Computed values

Compound, Symmetry, Case, experiment, Functional, Remark, Result
CoFeP, No. 62, -, -, DFT (r2SCAN), -, exothermicity of reaction with solid S 0.82 eV per S atom; first-stage gravimetric S uptake capacity 44.0 %
Mo₂SnO₆, No. 14, -, -, r²SCAN+U+rVV10, -, theoretical density 6.42 g/cm³; formation energy ΔEcp relative to the most competing phases 12 meV atom⁻¹
SnCaCl₆, No. 148, -, -, hybrid DFT (HSE06), -, calculated energy gap 4.20 eV
IrCo₂O₄, No. 58, -, -, r²SCAN+U, -, heat of formation -1.12 eV atom⁻¹
MgCu₄O₅, No. 15, -, -, r²SCANh, -, maximum magnetic moment on an individual atom 0.68 Bohr magnetons; μ0M 0.00 T; FM stabilisation energy against the most favourable competing order -49 meV per magnetic atom
Mo₂SrO₅, No. 8, -, -, DFT (r2SCAN), -, theoretical density 6.23 g/cm³; formation energy ΔEcp relative to the most competing phases 106 meV atom⁻¹; cohesive energy of the solid 5.81 eV atom⁻¹; density of states at the Fermi level 0.18 per eV per atom
WReCo2B2, Pmn21, -, -, DFT (r2SCAN), -, theoretical density 14.21 g/cm³; formation energy ΔEcp relative to the most competing phases 0 meV atom⁻¹; cohesive energy of the solid 6.53 eV atom⁻¹; density of states at the Fermi level 0.46 per eV per atom
Ni₂Gd₂O₅, No. 155, -, -, "PET-OMat, harmonic, on a structure that the potential relaxed and DFT didn't", -, "minimum optical mode frequency at Γ from a machine-learning force field (MLFF, imaginary modes negative) 30 cm⁻¹; ω_max(Γ) (MLIP, no LO-TO splitting) 567 cm⁻¹; lowest phonon frequency at cell-doubling wavevectors from a machine-learning potential (negative if imaginary) 15 cm⁻¹; MLIP minimum phonon frequency ω_min (negative if imaginary, otherwise 0) 0 cm⁻¹; highest phonon frequency from a machine-learned interatomic potential 572 cm⁻¹; ⟨ωph⟩ (ML potential) 282 cm⁻¹"
WMn₄N₅, No. 82, -, -, DFT (r2SCAN), -, calculated energy gap 0.00 eV
Y3Ni3Fe2O12, Ia-3d, -, -, r²SCAN+U, -, mean atomic volume 11.6 A^3/atom
CuY₃As₂O₂, No. 65, -, -, r²SCAN+rVV10, -, net magnetic moment μ 0.00 μB per atom
Ta₂FeTe₆, No. 12, -, -, r²SCAN+rVV10, -, mean atomic volume 27.0 A^3/atom
Ca3LaNi2Co2N4, Cmm2, -, -, DFT-PBEsol, -, compression modulus 123 GPa
Li₃Te₂, No. 2, -, -, DFT (r2SCAN), -, net magnetic moment μ 0.00 μB per atom
iron digermanide (FeGe₂), No. 12, -, -, DFT (r2SCAN), -, compression modulus 76 GPa
In₂ZnSiN₄, No. 4, -, -, DFT (r2SCAN), -, mean atomic volume 12.8 A^3/atom
CoMn₆Ge, No. 38, -, -, DFT (r2SCAN), -, theoretical density 6.96 g/cm³; formation energy ΔEcp relative to the most competing phases 75 meV atom⁻¹; cohesive energy of the solid 3.59 eV atom⁻¹; density of states at the Fermi level 0.50 per eV per atom
Zn₂Be₆Fe₅, No. 166, -, -, DFT-PBEsol, -, heat of formation -0.10 eV atom⁻¹
SnGaO₂, No. 147, -, -, r²SCAN+rVV10, -, heat of formation -1.63 eV atom⁻¹
Mo₆NbMnS₁₆, No. 187, -, -, DFT (r2SCAN), the magnetic order is undecided, maximum magnetic moment on an individual atom 2.07 Bohr magnetons; μ0M 0.02 T; abs((N_↑ − N_↓)/(N_↑ + N_↓)) at EF 55 %; FM stabilisation energy against the most favourable competing order 0.0 meV per magnetic atom
Fe₆La₁₂Sb, No. 204, -, -, DFT (r2SCAN), the magnetic order is undecided, maximum magnetic moment on an individual atom 2.32 Bohr magnetons; μ0M 0.00 T; abs((N_↑ − N_↓)/(N_↑ + N_↓)) at EF 0.00 %; FM stabilisation energy against the most favourable competing order -19 meV per magnetic atom
MnAg₄O₃S, No. 1, -, -, r²SCAN+rVV10, -, theoretical density 7.04 g/cm³; formation energy ΔEcp relative to the most competing phases 82 meV atom⁻¹; cohesive energy of the solid 3.96 eV atom⁻¹; density of states at the Fermi level 0.12 per eV per atom
NbCaSe₃, No. 148, -, -, r²SCAN+rVV10, -, theoretical density 4.77 g/cm³; formation energy ΔEcp relative to the most competing phases 239 meV atom⁻¹; cohesive energy of the solid 4.72 eV atom⁻¹; density of states at the Fermi level 0.45 per eV per atom
(0001) HgPt surface, No. 191, -, -, DFT (r2SCAN), -, E_surf 0.90 J/m²
Ga₃PdFe, No. 156, "double counting: fixed, bands: pbesol, kelvin: 600", -, "PBEsol+DMFT at 600 K with a fixed double counting, paramagnetic", -, "Eg (DMFT, paramagnetic) 0.0 eV; m*/m_band (DMFT) 2.45; DMFT-calculated electronic heat capacity coefficient per f.u. 31.1 mJ/(mol K²); maximum persistent local magnetic moment along one axis in the paramagnetic state (DMFT) 1.24 Bohr magnetons; maximum root-mean-square z component of the instantaneous local moment in DMFT 2.04 Bohr magnetons"
AuF₄, No. 14, -, -, r²SCAN+rVV10, -, shear modulus 12 GPa; modulus of elasticity 32 GPa
manganese silicide (MnSi), No. 63, -, "MnSi (B20, P213): ordered moment = 0.4 μB (for Mn, approximate, helical ordered state), saturation magnetisation = 0.205 T (bulk)", DFT (r2SCAN), -, maximum magnetic moment on an individual atom 2.38 Bohr magnetons; μ0M 0.00 T; abs((N_↑ − N_↓)/(N_↑ + N_↓)) at EF 0.00 %; FM stabilisation energy against the most favourable competing order -74 meV per magnetic atom
(321) MnTc₄V₃ surface, No. 229, -, -, r²SCAN+rVV10, -, E_surf 3.54 J/m²
Sn₂Sr, No. 166, -, -, r²SCAN+rVV10, -, theoretical density 5.29 g/cm³; formation energy ΔEcp relative to the most competing phases 6 meV atom⁻¹; cohesive energy of the solid 3.58 eV atom⁻¹; density of states at the Fermi level 0.14 per eV per atom
Ga₃YO₆, No. 61, -, -, DFT (r2SCAN), -, net magnetic moment μ 0.00 μB per atom
InY₃BaSi₂, No. 59, -, -, DFT (r2SCAN), -, heat of formation -0.70 eV atom⁻¹
Ni3Pd5Ag, Cmmm, -, -, DFT (r2SCAN), the magnetic order is undecided, net magnetic moment μ 0.42 μB per atom